First-principles data

| Crystal | Space group | Method | Result | experiment |
|---|---|---|---|---|
| Rb₂Os₂Mo₆O₂₇ | R3̄ | r2SCAN+U | cell volume per atom 19 A^3/atom | - |
| Tl₃TaS₄ | P6₃ | HSE06 hybrid DFT | calculated band gap E_g 3.5 eV | Tl3TaS4 (I-43m): band gap 2.6 eV |
| Heusler LuPd₂In | Fm3̄m | r2SCAN meta-GGA | calculated band gap E_g 0.0 eV | - |
| CuTaS₂ | P6₃mc | HSE06 hybrid DFT | calculated band gap E_g 0.3 eV | - |
| RbCaAsO4 | Cmcm | r2SCAN meta-GGA | crystallographic density D_x 3.98 g cm⁻³; energy relative to competing phases 26 meV per atom; E_coh 4.66 eV atom⁻¹ | - |
| KLiNiO₂ | P4/nmm | r2SCAN meta-GGA | cell volume per atom 16 A^3/atom | - |
| LuNiGa | P-62m | r2SCAN meta-GGA | crystallographic density D_x 10.08 g cm⁻³; energy relative to competing phases 24 meV per atom; E_coh 4.59 eV atom⁻¹; DOS(E_F) 0.68 per eV per atom | - |
| β-zirconium nitride chloride | - | r2SCAN+rVV10 | crystallographic density D_x 4.50 g cm⁻³; energy relative to competing phases -194 meV per atom; E_coh 6.22 eV atom⁻¹ | - |
| LaRu3C | Pm-3m | DFT (PBE) | net magnetization 0.0 μB per atom | - |
| Cr2CClF | P2/m | r2SCAN+rVV10 | highest magnetic moment on any atom 2.42 μ_B; magnetic polarization J 0.00 T | - |
| BiCdO₂Br | P2₁/m | HSE06 hybrid DFT | calculated minimum direct band gap 3.89 eV | - |
| SrFeGe | P2₁/m | r2SCAN meta-GGA | net magnetization 0.0 μB per atom | - |
| Cs6Fe4O9 | P1 | r2SCAN+rVV10 | cell volume per atom 20 A^3/atom | - |
| phosphoryl trifluoride | Pnma | r2SCAN+D4 | ΔE_f -2.6 eV atom⁻¹ | - |
| MgBe₂As₂ | P3̄m1 | HSE06 hybrid DFT | calculated band gap E_g 0.9 eV | - |
| Mn7Sb2S10 | C2 | r2SCAN+rVV10 | calculated band gap E_g 1.1 eV | - |